Computed values

Formula; Space group; System; Method; Remark; Result
amorphous SiO2 on amorphous InGaZnO4; -; "O atom (bonded to 2 Si at 1.62 to 1.63 Å with an angle of 132°; 5.6 Å into the amorphous SiO2 from the interface) in a stack"; hybrid DFT (HSE06); one small model of the interface; ground-state IAO charge of O -0.91 e
amorphous mixed oxide of indium, gallium and zinc in the atomic proportions 5:1:6; -; "O atom (bonded to 2 In and 2 Zn; 2.74 Å from the defect) at an O vacancy (charge +2; the missing O was bonded to 1 In, 1 Ga and 2 Zn; nearest metals Zn at 2.0 Å, Ga at 2.1 Å, In at 2.3 Å, Zn at 2.8 Å and Zn at 3.0 Å)"; LAK on r²SCAN geometries; "such values missed their lab check; a learned potential made the glass"; ¹⁷O QCC (C_Q) 3.29 MHz
oxygen diffusion from below toward the Rh(111) surface; -; oxygen overlayer of 10.6 atoms/nm² (6 per cell), most loosely bound atom migrating from its most stable interstitial site in the top 2.15 Å to its most stable adsorption site, others left adsorbed; RPBE on rescaled rev-vdW-DF2 geometries; "not checked against measurements; the saddle leads to a state with a displaced host atom"; overall classical barrier height (ZPE excluded) 0.39 eV
monoclinic gallium sesquioxide; -; defect pair of a nitrogen-for-oxygen substitution and an interstitial hydrogen atom (N_O–H_i), lowest-energy configuration for each charge state; DD-r²SCAN; "the pair may not be bound; not checked against measurements"; "lowest principal value of the elastic dipole tensor for q = +2, E_F = E_VBM (positive = expansive) -4.0 eV; middle eigenvalue of the elastic dipole tensor, charge state +2, E_F at the valence band maximum (positive for lattice expansion) 8.3 eV; maximum principal elastic dipole, charge +2, E_F − E_VBM = 0 (positive for expansion) 13.3 eV"
antipolar orthorhombic (Pbca) ZrO2 with Fe on 6.25% of the cation sites and compensating vacancies on 1.56% of the O sites; -; stress-free, one quasi-random Zr30Fe2O63 cell; HSE06 on r²SCAN+rVV10 geometries; not checked against measurements; "highest occupied state relative to that of the ferroelectric Pca2_1 phase (anion alignment) -0.08 eV; conduction band edge relative to that of the polar Pca21 phase, with levels aligned at the anions -0.30 eV"
gas-phase reaction NbCl5(NHMe2) → NbCl5 + HNMe2; -; -; a collision-limit estimate on CCSD(T)//PBE0-D3(BJ); not checked against measurements; "upper bound on log10(k∞/s⁻¹) at 200 °C 5.0; upper bound on log10(k∞/s⁻¹) at 300 °C 7.4; upper bound on log10(k∞/s⁻¹) at 400 °C 9.0"
amorphous mixed oxide of indium, gallium and zinc in the atomic proportions 2:2:1; -; O atom (bonded to 1 In, 1 Ga and 2 Zn at 1.81 to 2.44 Å), defect-free, melt-quenched sample 6; r²SCAN with semicore states; "such values missed their lab check; a learned potential made the glass"; ¹⁷O QCC (C_Q) 2.94 MHz
amorphous In-Ga-O with In:Ga = 1:2; -; "O atom (bonded to 2 In and 1 Ga; 3.27 Å from the defect) at interstitial H (charge -1; as H on metal; nearest metals In at 1.8 Å, Ga at 1.9 Å, Ga at 3.2 Å, In at 3.3 Å and Ga at 3.7 Å)"; HSE06 on r²SCAN geometries; "such values missed their lab check; a learned potential made the glass; usually not the lowest form at this charge"; ¹⁷O QCC (C_Q) 5.32 MHz
bixbyite diindium trioxide; #206; V_In, In(C2) site, q = -3, without phonon-carrier scattering; r²SCAN + T-matrix and Boltzmann transport; "this method missed its lab check on dopants that give free carriers; the defect's scattering is probably a little low; the change in the bonds probably reaches beyond the atoms calculated; rough, as it's largely extrapolated to long waves; a lower structure may have been missed; this charge state may not be the stable one"; phonon heat conductivity for 1 × 10²¹ defects per cubic centimeter at room temperature 5.09 W m-1 K-1
SiO2 over Si3N4; -; "N atom (bonded to 3 Si at 1.70 to 1.79 Å; 3.3 Å from the defect's centre; 3.7 Å into the amorphous Si3N4 from the interface) at an N vacancy (charge 0; spin moment 1 μB; 5.8 Å into the amorphous Si3N4 from the interface) in a stack"; PBEsol ΔSCF on HSE06 geometries; "atoms' shifts narrowly missed their lab check; one small model of the interface; the mean of any spin-split line; atoms move off their sites"; N 1s core-level shift relative to the same atom in the defect-free structure -0.25 eV
surface reaction B2_ads → 2 B_ads at the Al/Rh-terminated (110) surface of RhAl; -; -; RPBE//rev-vdW-DF2; the barrier may be too low, as DFT didn't follow the whole path; E_a from the adsorbed reactant 0.83 eV
B1 magnesium monoxide; -; oxygen divacancy (V_O–V_O), lowest-energy configuration for each charge state; hybrid DFT (HSE06); "the pair may not be bound; a doubtful electronic state; not checked against measurements"; "lowest principal value of the elastic dipole tensor for q = +2, E_F = E_VBM (positive = expansive) 6.5 eV; middle eigenvalue of the elastic dipole tensor, charge state +2, E_F at the valence band maximum (positive for lattice expansion) 7.3 eV; maximum principal elastic dipole, charge +2, E_F − E_VBM = 0 (positive for expansion) 7.7 eV"
clean Si0.75Ge0.25(001)-2×1; -; "band of the rock of SiH3 bonded to Si (mixed with the motion of the slab's own bonds; 2 modes per cell) at the reacting site after the step SiH4(g) → SiH3* + H* (at the two atoms of one dimer (bare Si and bare Si)), 2.4 nm² cell"; r²SCAN+rVV10; the product may have lower forms; "ω_harm (intensity-weighted mean) 517 1/cm; ω_harm (D in place of H) 411 1/cm"
gas-phase ion-pair formation e⁻ + ZrF4(NCMe) → ZrF4⁻ + MeCN⁺ + e⁻; -; NCMe: acetonitrile; B2GP-PLYP-D3(BJ)//ωB97X-D3(BJ); not checked against measurements; thermochemical reaction threshold ΔE(0 K) 12.32 eV
reaction 13/6 NbSi2(s) + Nb(CH3O)5(g) → 5/2 SiO2(s) + 19/6 NbC(s) + 11/6 SiC(s) + 15/2 H2(g); -; -; rev-vdW-DF2; this method missed its lab check, putting depositions too far uphill; "ΔE_rxn (electronic) -8.63 eV; Gibbs reaction energy at 200 °C, all gases at 1 bar each -12.94 eV; Gibbs reaction energy at 300 °C, all gases at 1 bar each -13.51 eV; Gibbs reaction energy at 400 °C, all gases at 1 bar each -14.09 eV"
gaseous In(NMe3); -; name: (trimethylamine)indium; B2GP-PLYP-D3(BJ)//ωB97X-D3(BJ); "not checked against measurements; more diffuse functions might bind the anion more; the ion is at best metastable; a dipole-bound anion wouldn't show in this basis"; EA_adiab -0.02 eV
Os-Al compound OsAl; #221; Os–vacancy pair on the Al sublattice; r²SCAN + transition-state theory with r²SCAN vibrations; "this method missed its lab check on diffusion in compounds; its lowest form is Os vacancy plus 2 × Os on Al's site; a lower path may exist; uses lower magnetic states in which it wasn't relaxed"; log10 of the defect diffusion coefficient in cm²/s at 300 °C -30.5
amorphous In-Ga-O with In:Ga = 1:1; -; "O atom (bonded to 1 In and 2 Ga; 3.18 Å from the defect) at an O vacancy holding one H (charge -1; as H on metal; the missing O was bonded to 1 In and 2 Ga; nearest metals In at 1.5 Å, Ga at 1.7 Å, Ga at 2.7 Å, Ga at 3.5 Å and In at 3.7 Å)"; DFT (r2SCAN); "not checked against measurements; a learned potential made the glass; metals trap two of the electrons, and in HSE06 such forms are almost never as stable as charge +1; without the cell's charged background, about 0.2 eV higher per unit of positive charge; with the core hole its sign may differ"; "initial-state O 1s core-level shift (CLS) from the mean O binding energy in the defect-free film -0.17 eV; initial-state contribution to the O 1s binding energy shift, referenced to the same atom with no defect present -0.21 eV"
underdense amorphous InGaZnO4 of density 4.75 g/cm³; -; "H atom (neighbours In at 1.86 Å (which has 4 O), In at 2.02 Å (5 O); nearest O at 2.77 and 2.82 Å) at an O vacancy holding one H (charge 0; as H on metal; the missing O was bonded to 2 In and 1 Ga; nearest metals Ga at 1.8 Å, In at 2.2 Å, In at 2.4 Å, Ga at 3.3 Å and Zn at 3.3 Å)"; DFT (r2SCAN); "a learned potential made the glass; it may ionize in a larger cell; this form is never the stable one in HSE06"; atomic s spin population ρ_s in the PAW sphere 0.013 electrons
the product complex of the gas-phase silylation Cu(acac)2 + SiH4 → Cu(SiH3)(acac) + Hacac; -; "doublet; Hacac: acetylacetone (enol), acac: acetylacetonate"; ωB97X-D3(BJ); -; "entropy relative to the separated reactants at 298 K and 1 bar -107.6 J/(mol K); sum of Hirshfeld charges on the atoms of the first reactant 0.10 e; α minus β electron population on the first reactant's atoms 0.72"
calcium monosilicide; #63; 0.2 atomic percent excess silicon; RPBE + transition-state theory with r²SCAN vibrations; "the same calculation in r2SCAN missed its lab check on diffusion in compounds; a lower path may exist"; "Arrhenius activation energy of the b-axis net-transport diffusion coefficient (not the tracer one) of Ca at 300 °C 0.89 eV; log₁₀ of the b-axis Ca diffusivity for net mass transport (not the tracer diffusivity) in cm²/s at 100 °C -17.3; log₁₀ of the b-axis Ca diffusivity for net mass transport (not the tracer diffusivity) in cm²/s at 300 °C -13.0; log₁₀ of the b-axis Ca diffusivity for net mass transport (not the tracer diffusivity) in cm²/s at 400 °C -11.9"
gas-phase reaction InH2(NHtBu) → InH + tBuNH2; -; -; transition-state theory on ωB97M-V//PBE0-D3(BJ); not checked against measurements; "lg(k∞/s⁻¹) at T = 200 °C -9.8; lg(k∞/s⁻¹) at T = 300 °C -5.8; lg(k∞/s⁻¹) at T = 400 °C -2.9"
deprotonation of [In(H2PO4)(H2O)5]²⁺ in water to give [In(HPO4)(H2O)5]⁺ and H⁺; -; ligand, in any protonation state: phosphate; r²SCAN-D4/SMD//B3LYP-D4 with 12 explicit outer waters; "the same calculation in ωB97M-V/SMD missed its lab check; the method's mean absolute error on like measurements is 2.6 log units"; acid ionization constant (pK_a) at 25 °C -1.3
zinc blende GeSi; -; nitrogen-for-germanium substitution (N_Ge), ordered structural model, 1×10²⁰ neutral defects per cm³, each with 1 unpaired electron, nitrogen displaced from the site on relaxation; PBEsol (partly with r²SCAN force constants) + T-matrix and Boltzmann transport; "the same calculation in r2SCAN missed its lab check; leaves out scattering by the defect's spin or reorientation; from a small supercell, whose images affect the defect strongly; the real, disordered material conducts heat much less well"; "κ_L (300 K, defect mass perturbation only) 75.7 W m-1 K-1; κ_L (300 K, defect IFC perturbation only) 38.4 W m-1 K-1"